Computed values

compound, system, theory, transition-state interatomic distance of the Sn–Si bond made in the reaction [Å], transition-state interatomic distance of the H–Si bond made in the reaction [Å], TS bond length of the Sn–H bond that is cleaved [Å], lower bound on ν_imag at the transition state [cm^-1]
clean Si(001)-2×1, "reaction SnH4(g) → SnH3* + H* (dissociative adsorption) at the two atoms of one dimer (bare Si and bare Si), 2.36 nm² cell", r2SCAN+rVV10, 3.31, 1.63, 1.91, 39